Calculated properties

With r2SCAN meta-GGA, we obtain for F1 Na5 Nd4 O16 Si4 in I4̄, No. 82 (for T = 300 K) an anharmonic phonon linewidth as a percentage of phonon frequency (weighted by heat capacity) of 5.9.